Mo4GaSe8 (space group I-4m2), Te substituting for Se (3-fold site), 1 in 16 by DFT-PBEsol (remark: doubtful: the cells may differ in a second way, such as a distortion that only some of them made, so their differences needn't come from the stated change) -> substitution energy 0.89 eV
triclinic Ba₂LaO₆Ru (space group P1̄), Y on the Ba site, 1 in 6 by DFT-HSE06 (remark: not the ground state; doubtful: it includes the strain energy of another functional's geometry) -> substitution energy -0.97 eV
rhombohedral NbOSc₃ (space group R3̄m), Sn on the Nb site, 1 in 7 by DFT-PBEsol -> substitution energy -3.15 eV
SnGeSi3 (space group R-3m), Sb substituting for Sn, 1 in 6 by r2SCAN+SOC (remark: doubtful: it includes the strain energy of another functional's geometry) -> substitution energy 0.63 eV
orthorhombic CoCrFeO₄ (space group Imma), Pb on the Fe site, 1 in 4 by r2SCAN+rVV10 (remark: not the ground state; doubtful: it includes the strain energy of another functional's geometry) -> substitution energy 1.75 eV
C-type O₃Y₂, Ba on the Y site (site 1 of 2), 1 in 16 by DFT-HSE06 (remark: doubtful: it includes the strain energy of another functional's geometry) -> substitution energy 6.50 eV
NbWSi3C5 (space group P3m1), V substituting for Nb, 1 in 4 by BLYP (remark: doubtful: it includes the strain energy of another functional's geometry) -> substitution energy -0.20 eV
monoclinic Al₄As₅In₃Sb₂ (space group Cm), Cd on the In site (site 2 of 3), 1 in 9 by SCAN (remark: doubtful: it includes the strain energy of another functional's geometry) -> substitution energy 0.89 eV
trigonal Se₄TaZr (space group P3̄m1), S on the Se site (next to 3 Ta), 1 in 16 by optB88-vdW (remark: doubtful: it includes the strain energy of another functional's geometry) -> substitution energy -0.59 eV
tetragonal Au₄ScV (space group P4/mmm), Zn on the Au site (next to 5 Au, 4 Sc and 1 V), 1 in 16 by r2SCAN+rVV10 (remark: doubtful: it includes the strain energy of another functional's geometry) -> substitution energy 0.52 eV
β-P₂Zn (space group P2₁/c), Be on the P site (site 1 of 4), 1 in 32 by PET-OMat-S (machine-learned potential) -> substitution energy 1.32 eV
Y5SnSe4 (space group I4/m), Te substituting for Se, 1 in 12 by OFR2 (remark: doubtful: it includes the strain energy of another functional's geometry) -> substitution energy 0.98 eV
LiNbO3-type NiO₃Ti, As on the O site, 1 in 24 by DFT-r2SCAN (remark: not the ground state) -> substitution energy 7.11 eV
monoclinic BiInO₄ (space group P2/c), Ga on the In site, 1 in 4 by DFT-PBEsol -> substitution energy -0.30 eV
monoclinic Al₄W (space group Cm), Sb on the W site (11-fold site), 1 in 6 by DFT-HSE06 (remark: doubtful: it includes the strain energy of another functional's geometry) -> substitution energy 2.75 eV
tetragonal HfN₅TiZr₃ (space group I4mm), S on the N site (next to 4 Hf and 2 Zr), 1 in 25 by DFT-r2SCAN (remark: doubtful: two programs disagree under PBEsol) -> substitution energy 2.77 eV
monoclinic NbO₅V (space group C2/m), Sn on the Nb site, 1 in 6 by DFT-r2SCAN (remark: doubtful: it includes the strain energy of another functional's geometry) -> substitution energy 6.02 eV
triclinic AgAsSe₄Tl₂ (space group P1), Pb on the Ag site, 1 in 4 by DFT-r2SCAN -> substitution energy -0.02 eV
tetragonal B₂Hf₂Mn (space group P4/mbm), Cu on the Mn site, 1 in 6 by DFT-HSE06 -> substitution energy -0.84 eV
cubic Cu₃Pt (space group Pm3̄m), Pb on the Pt site, 1 in 8 by DFT-r2SCAN -> substitution energy 1.32 eV
triclinic O₇TaY₃ (space group P1̄), Cl on the O site (site 1 of 7), 1 in 28 by DFT-r2SCAN -> substitution energy 3.65 eV
CaGa4 (space group I4/mmm), La substituting for Ca, 1 in 9 by BEEF-vdW (remark: doubtful: it includes the strain energy of another functional's geometry) -> substitution energy -0.80 eV
tetragonal Au₂InZn₂ (space group I4/mmm), Ge on the In site, 1 in 5 by r2SCAN+SOC (remark: doubtful: it includes the strain energy of another functional's geometry) -> substitution energy 0.86 eV
rhombohedral C₂TaZr (space group R3̄m), vanadium on the Zr site, 1 in 8 by DFT-r2SCAN -> substitution energy 1.83 eV
monoclinic Ca₆Ge₂O (space group P2₁/c), S on the O site, 1 in 4 by DFT-r2SCAN -> substitution energy 2.27 eV
rhombohedral Ag₅Cu₂ (space group R3̄m), Zn on the Ag site (site 1 of 3), 1 in 20 by r2SCAN+D3(BJ) (remark: doubtful) -> substitution energy -0.17 eV
tetragonal FeGeY (space group I4/mmm), Pb on the Ge site, 1 in 10 by DFT (LDA) (remark: doubtful: it includes the strain energy of another functional's geometry) -> substitution energy 1.68 eV
trigonal Al₄BGaN₆ (space group P3), C on the N site (site 1 of 4), 1 in 18 by WC (remark: doubtful: it includes the strain energy of another functional's geometry) -> substitution energy 4.83 eV
cubic ILi (space group Fm3̄m), Se on the I site, 1 in 27 by DFT-PBEsol -> substitution energy 2.23 eV
rock-salt SnTe, S on the Te site, 1 in 16 by DFT-r2SCAN (remark: doubtful: the cells may differ in a second way, such as a distortion that only some of them made, so their differences needn't come from the stated change) -> substitution energy -0.24 eV
trigonal HgS₅SeZn₅ (space group P3m1), P on the S site (site 5 of 5), 1 in 20 by DFT-PBEsol -> substitution energy 2.22 eV
tetragonal Cu₂GeMnS₄ (space group I4̄2m), Hg on the Cu site, 1 in 8 by DFT-r2SCAN -> substitution energy 1.68 eV